{"compound": "bare β-Si3N4(10-10)", "system": "surface N atom (bonded to 3 Si; 2.0 Å below the adsorbate-free surface's top heavy atom; N-Si 1.75 to 1.77 Å) beside intact adsorbed Hf(NMe2)4, coverage 0.76 per nm²", "method": "r2SCAN ΔSCF on r2SCAN+rVV10 geometries", "remark": "its lab check passed, but had no case like this; at best metastable, as a reacted form is lower; a bond of the surface opens", "N 1s BE (vs. E_vac of the adsorbate-free surface, one-point calibration to experiment) [eV]": 403.29, "N 1s CLS relative to the substrate component [eV]": -0.22, "initial-state contribution to the substrate-referenced nitrogen 1s binding-energy shift [eV]": 0.02, "final-state (screening) contribution to the N 1s binding energy shift from the substrate line [eV]": -0.24}
{"compound": "Al3Hf", "space_group": "I4/mmm, No. 139", "system": "unsupported (112) film with a thickness of 0.23 nm, made, TiAl3-type (D0₂₂) structure, thickness 1 atomic plane", "method": "RPBE on rescaled r2SCAN geometries", "remark": "not checked against measurements; the relaxation wasn't fully converged", "per-atom excess energy E_exc vs. bulk (0 K) [eV atom⁻¹]": 1.358, "effective surface energy γ_eff at 0 K (excess energy per nominal area) [J/m^2]": 1.46}
{"compound": "θ-Al2O3", "space_group": "C2/m", "system": "Hf on Al's site next to Si on Al's site, charge +1, spin 1/2, on the Al site with 4 O at a mean 1.77 Å and the Al site with 6 O at a mean 1.93 Å, about Cs symmetry, nucleus: O with 2 Al at 1.76 to 1.81 Å and 1 Hf at 2.04 Å, 2.04 Å from the atom with the most spin, mean of 2 alike", "method": "HSE06", "remark": "this charge is never the stable one", "site-projected net spin of p character (PAW sphere) [electrons]": 0.026}
{"compound": "amorphous InGaZnO_x (In/Ga/Zn molar ratio 3/2/1)", "system": "14 O atoms (those within 4 Å of the defect) at an O vacancy (charge 0; the missing O was bonded to 2 In, 1 Ga and 1 Zn; nearest metals Zn at 1.5 Å, Ga at 1.7 Å, In at 2.2 Å, In at 2.7 Å and In at 3.2 Å)", "method": "r²SCAN", "remark": "not checked against measurements; a learned potential made the glass", "initial-state contribution to the mean oxygen 1s binding-energy shift from the same atoms in the absence of the defect [eV]": 0.04}
{"compound": "amorphous oxide of In and Ga in the atomic ratio 1:5", "system": "Ga atom (bonded to 4 O; 3.63 Å from the defect) (the lower in coupling of 2 such) at an O vacancy holding one H (charge -1; as H on metal; the missing O was bonded to 3 Ga; nearest metals Ga at 1.6 Å, Ga at 1.8 Å, Ga at 2.5 Å, Ga at 3.4 Å and Ga at 3.6 Å)", "method": "r²SCAN", "remark": "such values missed their lab check; a learned potential made the glass; metals trap two of the electrons, and in HSE06 such forms are almost never as stable as charge +1", "⁷¹Ga quadrupole coupling constant (C_Q) [MHz]": 23.0, "η_Q": 0.22}
{"compound": "wurtzite AlN with 8.33% Sr and 8.33% Zr on the cation sublattice", "system": "zero stress, single Al40Sr4Zr4N48 SQS, homogeneous polarization switching via the nonpolar h-BN-like phase", "method": "r2SCAN+rVV10", "mean anion displacement relative to the cations [Å]": 1.172, "mean effective charge of an anion over its switching displacement [e]": -3.00}
{"compound": "CO on sphalerite-type ZnS(110) with one H2S per top Zn, a third of which are split into SH and H", "system": "coverage 0.82 × 10¹⁴ cm⁻², molecular state", "method": "ωB97M-V//r2SCAN+rVV10", "remark": "not checked against measurements; the surface is metastable, as it has a lower form", "E_ads (negative for stable adsorption) [eV]": -0.20}
{"compound": "gas-phase dissociative ionization e⁻ + NbO(OH)(OiPr)2 → Nb(OH)(OiPr)2 + O⁺ + 2 e⁻", "method": "B2GP-PLYP-D3(BJ)//ωB97X-D3(BJ)", "remark": "not checked against measurements; a ground state's spin is unsure", "thermochemical threshold at 0 K [eV]": 21.57}